Computed values

According to GGA-PBEsol, MgNi2AsP (Fmm2) (remark: doubtful: the cell and its end members may not have kept one structure) has an energy of mixing from MgNi2P2 and MgNi2As2 in the I4/mmm structure of 9.271 meV/atom.